| crystal | space group | system | theory | remark | result |
|---|---|---|---|---|---|
| ilmenite-type nickel titanate | - | P substituting for Ti (P_Ti), 1 in 8 | TASK | not the ground state | M_tot per cell 15 μB; maximum local spin moment 1.654 μB |
| CaTi2O4-type magnesium aluminate | - | vanadium substituting for Al, 1 in 12 | DFT (r2SCAN) | - | M_tot per cell 2 μB; maximum local spin moment 1.574 μB |
| Zn₄Cd₄Se₇Te | Pm | Au substituting for Zn (Au_Zn) (site 4 of 4), 1 in 8 | r2SCAN+D4 | doubtful: the moment doesn't fit the electron count, so bands are partly filled on this k-mesh | M_tot per cell 0.716 μB; maximum local spin moment 0.156 μB |
| WLiNa₃O₅ | P1̄ | neutral W-on-Na antisite (W_Na) (site 2 of 3), 40-atom cell | AK13 | - | M_tot per cell 1 μB |
| lanthanum orthoantimonate | C2/c | Sr substituting for La (Sr_La), 1 in 8 | r2SCAN+rVV10 | - | M_tot per cell 1 μB; maximum local spin moment 0.159 μB |
| barium nitride hydride | R3m | neutral Ba vacancy (V_Ba) (site 1 of 2), 28-atom cell | PBEsol+SOC | - | M_tot per cell 1.977 μB; maximum local spin moment 0.334 μB; largest orbital moment magnitude on any atom 0.015 μB |
| Si₂CN₄ | Aea2 | Ni substituting for Si (Ni_Si), 25% Ni | PBEsol+U | doubtful: the moment doesn't fit the electron count, so bands are partly filled on this k-mesh | M_tot per cell 3.82 μB; maximum local spin moment 1.897 μB |
| lithium niobate-type magnesium titanate | - | Ir substituting for Ti (Ir_Ti), 25% Ir | PBEsol0 | - | M_tot per cell 1 μB; maximum local spin moment 0.691 μB |
| MgHgO2 | R-3m | Cu substituting for Mg, 1 in 13 | DFT (PBEsol) | - | M_tot per cell 1 μB; maximum local spin moment 0.624 μB |
| SiSSe | P1̄ | As substituting for S (As_S), 1 in 12 | r2SCAN+rVV10 | - | M_tot per cell 1 μB; maximum local spin moment 0.384 μB |
| MoKCs₂F₆ | Fm3̄m | neutral F vacancy (V_F), 30-atom cell | r2SCAN+rVV10 | - | M_tot per cell 10 μB; maximum local spin moment 2.207 μB |
| Al₃Ga₂Sc₃P₈ | Cmm2 | neutral Sc vacancy (V_Sc) (site 2 of 2), 32-atom cell | DFT (r2SCAN) | doubtful: the cell, or its vacuum, may be too small for this result | M_tot per cell 0.332 μB; maximum local spin moment 0.066 μB |
| TiPbLa₂O₆ | R3 | Bi substituting for Pb (Bi_Pb), 1 in 4 | r2SCAN+rVV10 | - | M_tot per cell 1 μB; maximum local spin moment 0.160 μB |
| delta-lithium aluminate | - | Zn substituting for Al (Zn_Al), 1 in 10 | DFT (PBEsol) | - | M_tot per cell 0.999 μB; maximum local spin moment 0.166 μB |
| Ta2VO6 | P42/mnm | Te substituting for Ta, 25% Te | r2SCAN+D3(BJ)-ATM | not the ground state | M_tot per cell 5 μB; maximum local spin moment 1.985 μB |
| rhabdophane-type lanthanum phosphate | - | Si substituting for P (Si_P), 1 in 6 | r2SCAN+D3(BJ) | - | M_tot per cell 1 μB; maximum local spin moment 0.182 μB |